Simulation summary

r2SCAN+U and HSE06 gives ScInCrF6 (space group C2) (remark: signs depend on the cell's orientation) a piezoelectric stress constant (e14) of -0.10 C m⁻², a piezoelectric stress constant (e16) of -0.06 C m⁻², a piezoelectric stress constant (e21) of 0.29 C m⁻², a piezoelectric stress constant (e22) of 0.50 C m⁻², a piezoelectric stress constant (e23) of 0.25 C m⁻² and a piezoelectric stress constant (e25) of 0.08 C m⁻². DFT-r2SCAN gives MoFeSi (space group F-43m) (remark: may be too low, without LO-TO splitting) a max. phonon frequency of 441 1/cm. r2SCAN and r2SCAN+rVV10 gives MgAs2Te4 (space group R-3m, No. 166) an ε(0) of 126.0. DFT-r2SCAN predicts that Be2SiO4 (space group R-3) (at 300 K) has a lattice thermal conductivity κ_L of 60 W/m·K, a lattice thermal conductivity without isotope scattering of 61 W/m·K, a lattice thermal conductivity of a polycrystal with 100 nm grains of 23 W/m·K, a lattice thermal diffusivity of 24 mm²/s, a ρc_v of 2.56 MJ/(m³ K) and a heat-capacity-weighted anharmonic phonon linewidth as a percentage of frequency of 0.31.